## β-phase Si3N4(0001) with 6.0 Si-H and 6.0 NH per square nanometre, etch step (*N)2(*NH)SiH + HF(g) + NH3(g) → (*N)(*NH)SiHF + *NH + NH3(g) (HF breaking the Si-N back bond (to *N), with NH3 as the proton's relay), in-plane cell area of 1.50 nm²
r²SCAN+rVV10 results
outward dipole difference per cell, μ_final − μ_initial, between the surfaces after and before the step, with any gaseous product desorbed: -0.03 e Å

## slab of Si(111) in which every first-layer atom is bonded to one OH, etch step (*Si)3Si(OH) + HCl(g) → (*Si)2SiCl(OH) + *SiH (HCl breaking the Si-Si back bond), in-plane cell area of 1.15 nm²
r²SCAN+rVV10 results
dipole change Δμ per cell along the outward surface normal (adsorbed-product state minus starting surface): -0.14 e Å

## α-cristobalite SiO2(101) with 4.9 single silanols per nm², reaction O-H* + GeF4 → O-GeF3* + HF (first ligand exchange), 1.63 nm² cell
r²SCAN+rVV10 results
μ_after − μ_before for the surface in this step (per cell, outward component, without any gaseous product): -0.06 e Å

## slab of Ge(111) whose top-layer atoms are each capped with one Br, etch step (*Ge)2GeBr2 → the surface without it + GeBr2(g) (GeBr2 leaving; once the site has reacted with 1 HBr), in-plane cell area of 1.25 nm²
r²SCAN+rVV10 results
remark: includes the strain of a crowded layer
change in outward dipole moment per cell from the initial surface to the transition state: -0.09 e Å